DFT results

Crystal & Space group & Case & Theory & Remark & Isotropic hyperfine parameter a for ²⁷Al [MHz] & ²⁷Al anisotropic hyperfine constant b (A∥ = a + 2b) [MHz] \\
\hline
α-Al2O3 & - & complex formed by magnesium incorporated on the aluminum sublattice and chlorine incorporated on the oxygen sublattice, charge +1, spin 1/2, about C1 symmetry, nucleus: Al with 6 O at 1.86 to 1.96 Å, 1.96 Å from the atom with the most spin & DD-PBE0 on HSE06 geometries & this charge is never the stable one; the isotropic part lacks core polarization & -14.4 & 0.92 \\
wurtzite AlN & P63mc & complex formed by an aluminum-site vacancy and hafnium incorporated on the aluminum sublattice, charge 0, spin 1, about Cs symmetry, nucleus: Al with 4 N at 1.87 to 1.89 Å, 1.89 Å from the atom with the most spin, mean of 2 alike & DD-PBE0 on HSE06 geometries & the isotropic part lacks core polarization & -12.8 & 0.66 \\